Computed values

When Y on Al's site in alpha-Al2O3 (space group R-3c) (charge +1, spin 1/2, about C1 symmetry, nucleus: O with 3 Al at 1.88 to 1.99 Å, with the most spin) is calculated with PBEsol on HSE06 geometries, the isotropic part of the ¹⁷O hyperfine tensor is -21.3 MHz, the A_dip(¹⁷O) (A∥ = A_iso + 2A_dip) is -71.8 MHz, the oxygen-17 quadrupole coupling constant (QCC) is -6.77 MHz and the spin density integrated over the atom's Voronoi cell is 0.453 electrons.
When an O atom (bonded to 1 Ga and 2 Zn; 3.57 Å from the defect) at interstitial H (charge -1; as a hydroxyl; nearest metals Ga at 2.4 Å, Zn at 2.5 Å, Ga at 2.6 Å, Zn at 2.6 Å and Zn at 3.0 Å) in low-density amorphous InGaZnO4 (5.24 g/cm³) is calculated with HSE06 on r²SCAN geometries (remark: such values missed their lab check; a learned potential made the glass; metals trap two of the electrons, and in HSE06 such forms are almost never as stable as charge +1; includes a lasting rearrangement of the glass; the sign means little, as η is near 1), the NQCC C_Q for ¹⁷O is 4.63 MHz.
When AlMe2Cl adsorbed on bare C54-TiSi2(001) (coverage 0.64 per nm², intact) is calculated with RPA@PBEsol//r²SCAN+rVV10 (remark: not checked against measurements; the thin slab distorts; counts from the monomer, though the vapour can be largely dimers; the surface is metastable, as it has a lower form; at best metastable, as a reacted form is lower in r2SCAN+rVV10), the adsorption energy E_ads (negative = exothermic) is -1.78 eV.
When the gas-phase reaction MoO2I2 + SiH4 → MoO2HI + SiH3I is calculated with CCSD(T)//PBE0-D3(BJ) (remark: not checked against measurements), the single-step enthalpy of the transition state relative to separated reactants at 298 K is 113.5 kJ mol⁻¹.
When H interstitial in amorphous In-Ga-Zn-O (In:Ga:Zn = 5:1:6) (162-atom sample no. 7) is calculated with DFT-r2SCAN (remark: a learned potential made the glass; not checked against measurements; the RPA puts such levels lower in energy; the trap may ionise in a larger cell), the EC − ε(+1/-1) with each charge state at its lowest-energy site is -0.73 eV.
We ran binary-encounter-Bethe (BEB) theory on Hartree-Fock orbitals with an ωB97M-V threshold on gaseous InHI2 (name: hydridodiiodoindium) (remark: not checked against measurements) and found that its Maxwell-averaged electron ionisation rate coefficient ⟨σv⟩ at Te = 2 eV is 7.4e-16 m³/s, its Maxwell-averaged electron ionisation rate coefficient ⟨σv⟩ at Te = 3 eV is 5.4e-15 m³/s, its Maxwell-averaged electron ionisation rate coefficient ⟨σv⟩ at Te = 5 eV is 3e-14 m³/s and its Maxwell-averaged electron ionisation rate coefficient ⟨σv⟩ at Te = 10 eV is 1.3e-13 m³/s.
When H elimination from cyclo[CH2CHCHCHCHCH]* to give C6H6* and H* on the (10-15) facet of Ru is calculated with RPBE//rev-vdW-DF2, the intrinsic activation energy of the surface step, from the adsorbed reactant is 0.55 eV.
When a large monolayer-high island on the (110) surface of Cu (copper) (space group Fm-3m) (unreconstructed, Wulff shape at 0 K from the step along [1-10], the step along [1-12] and the step along [001]) is calculated with LDA on rescaled PBEsol geometries (remark: the same calculation in r2SCAN+rVV10 missed its lab check; not converged with the slab's thickness or the k-mesh; sensitive to numerical error, as the lowest step costs so little), the island shape anisotropy (largest width over smallest width) is 20.31, the relative contribution of step edges parallel to [1-10] to the island perimeter is 95 %, the relative contribution of step edges parallel to [1-12] to the island perimeter is 0.0 % and the relative contribution of step edges parallel to [001] to the island perimeter is 4 %.
We ran PBEsol + Landauer transport on the Si-terminated fluorite CoSi2(111) / 8.2 S atoms per nm² / Si-terminated fluorite CoSi2(111) junction (listed from the bottom up, close-packed rows parallel, the two leads aligned) (remark: the same calculation in r2SCAN missed its lab check on sharp joins of pure metals; an idealized interface) and found that its area-specific resistance is 4.44 fΩ m², its mean reflection coefficient for electrons is 78.8 % and its area-normalised Landauer conductance, G/A is 0.1773 ×10¹⁵ S/m².
When gaseous CoOCl (name: chlorooxocobalt) is calculated with PBE0-D3(BJ)//ωB97X-D3(BJ) (remark: not checked against measurements; the double hybrid and the other functionals disagree), the vertical ionization energy is 11.14 eV.
When the second transition state in the aqueous cleavage of the Si-N bond of Si(NH2)3-NHSiF3 (a cluster model of silicon nitride) by F⁻ (3 further explicit waters, etchant at 1 mol/L, associative path; at this point: Si-N breaks) is calculated with ωB97M-V/SMD//B3LYP-D4, the Si-N WBO (bond to leaving group) is 0.03, the IAO charge on the central Si atom is 1.86 e and the intrinsic atomic orbital (IAO) charge of the departing nitrogen is -1.28 e.
We ran HSE06 on r²SCAN geometries on a Ga atom (bonded to 4 O at 1.82 to 1.89 Å) (the higher in coupling of 2 such) in amorphous In-Ga-Zn oxide (In:Ga:Zn = 1:2:1) (defect-free, quenched sample 2) (remark: such values missed their lab check; a learned potential made the glass) and found that its quadrupole interaction constant C_Q of the ⁷¹Ga nucleus is 20.8 MHz.
When a Ga vacancy with added 2 H (charge -1; 2.0 Å into the amorphous InGaZnO4 from the interface; nearest its centre are H at 1.0 Å, H at 1.1 Å and O at 1.6 Å) in a stack of amorphous Al2O3 on amorphous InGaZnO4 is calculated with PBEsol on HSE06 geometries (remark: atoms' shifts narrowly missed their lab check; one small model of the interface; includes a wider rearrangement of the stack; a lower structure may be missing), the initial-state contribution to the defect-induced O 1s binding-energy shift of an atom 4.0 Å from the defect's center is -0.16 eV.
When wurtzite ZnO with Li on 4.17% of the cation sites and Y on 4.17% of the cation sites (stress-free, one quasi-random Zn44Li2Y2O48 cell) is calculated with DFT-r2SCAN (remark: not checked against measurements), the a-axis lattice constant is 3.259 Å and the cell length c is 5.201 Å.
We ran r²SCAN + spin-orbit coupling on L21 Cu2InZr (r2SCAN structure) and found that its ballistic conductance per unit area across the (001) plane is 0.534 ×10¹⁵ S/m², its ballistic conductance per unit area across the (110) plane is 0.566 ×10¹⁵ S/m² and its ballistic conductance per unit area across the (111) plane is 0.603 ×10¹⁵ S/m².
When Sn at the coincidence interface of Mo(110) with TiN(001) (substituting on the most compressed Mo site, one solute atom per 0.84 nm², matched at 12:10 surface cells, rotated by 26.2°, TiN strained by -1.9% and -4.1%) is calculated with DFT-r2SCAN (remark: not checked against measurements; an idealized interface, with no sites tried inside the TiN), the segregation energy relative to a substitutional site in bulk Mo (negative = favorable segregation) is -0.06 eV.
When the aqueous cleavage of the In-O bond of In(OH)2(H2O)-OGa(OH)2(H2O) (a cluster model of an oxide of In, Ga, Zn or Sn, such as IGZO or ITO) by HF2⁻ (3 further explicit waters, etchant at 1 mol/L, a path on which the metal first binds the new group) is calculated with ωB97M-V/C-PCM//B3LYP-D4 (remark: this method missed its lab check; the metal has fewer neighbors than in many solids, so may react far more easily than its film; the metal may hold too few waters; ωB97M-V's barriers on metals are below measured ones; forms with a further bridge, which can be much lower, were left out), the overall free-energy barrier ΔG‡ (25 °C, largest climb from the reactants or any earlier minimum) is 52.4 kJ mol⁻¹ and the log10(k_Eyring/s⁻¹) per bond at 25 °C with 1 mol/L etchant is 3.6.
We ran r²SCAN with HSE06 band edges + a polaron self-interaction correction on ruthenium in an interstitial position (Ru_i) in wurtzite gallium nitride (in the growth that favours it most, with chemical potentials relative to the elements of -0.79 eV for Ru) (remark: a lower state may be missing; not checked against measurements) and found that its formation energy at the VBM for charge state +1 is 6.58 eV.
We ran scalar-relativistic r²SCAN on the Li + Cr system (two neutral atoms in free space) (lowest electronic state found, positive if the Cr end is positive) and found that its dipole moment function μ(R) at R = 0.3 Å is 1.72 D, its dipole moment function μ(R) at R = 0.35 Å is 1.83 D, its dipole moment function μ(R) at R = 0.4 Å is 2.00 D, its dipole moment function μ(R) at R = 0.45 Å is 2.20 D, its dipole moment function μ(R) at R = 0.5 Å is 2.40 D and its dipole moment function μ(R) at R = 0.6 Å is 2.71 D.
When interstitial Si in zinc-blende AlP (space group F-43m) (charge +2) is calculated with r²SCAN + T-matrix (remark: not checked against measurements; the defect's scattering is probably a little low; a weak resonance can come from the cell's size; rough, as an atom is too loosely held to be harmonic), the frequency of resonant phonon scattering is 1.3 THz.
We ran RPBE on an aluminum vacancy defect (VAl) in AlZr3 (space group Pm-3m) (remark: the same calculation in r2SCAN missed its lab check on diffusion in compounds) and found that its effective energy of formation of the defect at 300 °C, stoichiometric crystal is 2.15 eV.
When a cobalt-on-silicon antisite (CoSi) in CoSi (cobalt monosilicide) (space group P213) is calculated with PBEsol + dilute-defect thermodynamics (remark: not checked against measurements), the effective E_f of the defect in stoichiometric material at low T is 1.36 eV.
We ran DFT-r2SCAN on H interstitial in amorphous In-Sn-Zn-O (In:Sn:Zn = 3:1:2) (145-atom sample no. 4, Fermi level at the conduction band minimum, against ½H2) (remark: a learned potential made the glass; the activation energy is too high, to judge by measurements) and found that its ΔEf(min) + ΔEm(long-range) for charge state +1 is -0.22 eV.
We ran DFT-r2SCAN on zirconium in an interstitial position (Zr_i) in diamond cubic silicon (in the lowest form on its migration path) (remark: this method missed its lab check) and found that its relaxation volume (charge state +1, electron reservoir at the VBM) is 16.2 Å3 and its defect relaxation volume in charge state +1 at EF = E_CBM is 13.4 Å3.
We ran PBE0-D4//rev-vdW-DF2 on solid Co(acac)3 (molecular crystal, space group P21/c, 4 formula units per primitive cell) (remark: the same calculation in rev-vdW-DF2 missed its lab check on differences between like compounds; melting and decomposition are ignored; this method overstates metal-organics' vapor pressures, on average over tenfold) and found that its log10 VP (Pa, 25 °C) is -2.3, its log10 VP (Pa, 100 °C) is 2.1, its log10 VP (Pa, 150 °C) is 4.1, its log10 VP (Pa, 200 °C) is 5.6 and its temperature for a sublimation pressure of 1 Torr is 375 K.
We ran LAK + Boltzmann transport with a constant relaxation time on Ge4Hf3Ni4 (space group Immm) (r2SCAN structure, axes a < b < c) (remark: the same calculation in r2SCAN missed its lab check on Hall coefficients for a constant mean free path; so anisotropic that a polycrystal's value can lie far from the mean) and found that its normal Hall coefficient at 295 K (low field along a, negative for n-type conduction) is 42.6 ×10⁻¹⁰ m³/C, its ordinary RH (B ∥ b, B → 0, 295 K) is -0.325 ×10⁻¹⁰ m³/C, its low-field ordinary RH (295 K, H ∥ c) is 51.6 ×10⁻¹⁰ m³/C and its ordinary ⟨RH⟩ (295 K, B → 0, orientation average) is 31.3 ×10⁻¹⁰ m³/C.
We ran DFT-HSE06 on a pair made of a fluorine-on-sulfur substitution and hydrogen in an interstitial position (F_S–H_i) in 2H-molybdenum disulfide (space group P63/mmc) (2H polytype, at the measured lattice, charge 0, Cs symmetry, local vibrational mode: the highest of 3, mainly a stretch of Mo-H) and found that its mode frequency (harmonic) is 2122 cm-1.
When w-AlN with a 180° domain wall on (21-30) (an IDB* with a kink every 2½ cells, whose step moves those kinks, at -3% biaxial strain across the polar axis) is calculated with r²SCAN+rVV10 (remark: this method missed its lab check), the expansion normal to the domain wall is 3 pm.
We ran DFT-r2SCAN on a Ga atom (neighbours O at 1.85, 1.89, 1.92, 1.97 and 2.11 Å; nearest metal Ga at 2.91 Å; 4.99 Å from the defect) at an O vacancy (charge +1; the missing O was bonded to 1 In and 3 Ga; nearest metals Ga at 1.9 Å, Ga at 2.2 Å, Ga at 2.3 Å, In at 2.5 Å and Ga at 3.4 Å) in a-In-Ga-O (cation ratio In:Ga = 1:5) (remark: not checked against measurements; a learned potential made the glass; this method's Ga and In couplings were 30 to 70% too small in two measured radicals; the isotropic part lacks core polarization; this form is never the stable one in HSE06) and found that its isotropic ⁶⁹Ga hyperfine interaction A_iso is 108 MHz, its principal ⁶⁹Ga hyperfine coupling constant of smallest magnitude is 105 MHz, its principal ⁶⁹Ga hyperfine coupling constant of intermediate magnitude is 105 MHz and its largest-magnitude principal value of the ⁶⁹Ga hyperfine tensor is 115 MHz.
We ran DFT-PBEsol on a CaTiO3-based perovskite alloy with 4 La on the Ca sublattice and 4 Ga on the Ti sublattice per 8 formula units (one quasi-random cell, stress-free, space group P1, pseudocubic axes a ≤ b ≤ c, single domain at 0 K and fixed strain) (remark: the same calculation in r2SCAN+rVV10 missed its lab check; the perovskite cell's tilts and polarity may come from its cation order; the cell is polar, so this may be a frozen ferroelectric's response; r2SCAN+rVV10 overestimates undoped CaTiO3's permittivity) and found that its b-axis large-signal dielectric constant κ for a ±1 MV/cm field swing is 75.0, its field-induced polarization at 1 MV/cm along the b axis, for the stiffer field polarity is 5.83 μC/cm², its Wst (1 MV/cm, E ∥ b, stiffer sense) is 2.51 J/cm³, its induced polarisation along the b axis at 1 MV/cm (softer polarity) is 7.28 μC/cm² and its charged energy density for a b-axis field of 1 MV/cm with the dielectrically softer polarity is 2.98 J/cm³.
We ran r²SCAN with semicore states on an In atom (bonded to 6 O at 2.05 to 2.42 Å) in a-In-Zn-O (cation ratio In:Zn = 1:1) (defect-free, quenched sample 4) (remark: such values missed their lab check, which had only other elements; a learned potential made the glass) and found that its ¹¹⁵In quadrupolar coupling constant C_Q is -203 MHz.
When the gas-phase reaction ZrH2 → ZrH + H is calculated with a collision-limit estimate on ωB97M-V//PBE0-D3(BJ) (remark: not checked against measurements; a ground state's spin is unsure; spin-orbit coupling is treated only roughly), the upper bound on log10(k∞/s⁻¹) at 200 °C is -17.7, the upper bound on log10(k∞/s⁻¹) at 300 °C is -11.9 and the upper bound on log10(k∞/s⁻¹) at 400 °C is -7.8.